[transition-state theory on RPBE//r2SCAN+rVV10] hydroxylated α-cristobalite SiO₂(101) surface with a single-silanol density of 4.9 OH/nm², etch step (*NH)3SiF + H2O(g) → (*NH)2SiF(OH) + *NH2 (H2O breaking the Si-N back bond; NH in place of three of the site's O neighbours), 1.63 nm² cell (remark: r2SCAN+rVV10 missed its lab check on barriers): log10 of the rate in s⁻¹ at which a free site reacts over the barrier with the gas at 1 Torr, 25 °C = -18.0, log10 of the rate in s⁻¹ at which a free site reacts over the barrier with the gas at 1 Torr, 250 °C = -9.6, log10 of the rate in s⁻¹ at which a free site reacts over the barrier with the gas at 1 Torr, 600 °C = -5.0, common logarithm of the elementary-step rate constant in s⁻¹ at 25 °C, referenced to the adsorbed state = -12.3, common logarithm of the elementary-step rate constant in s⁻¹ at 250 °C, referenced to the adsorbed state = -1.9, common logarithm of the elementary-step rate constant in s⁻¹ at 600 °C, referenced to the adsorbed state = 3.6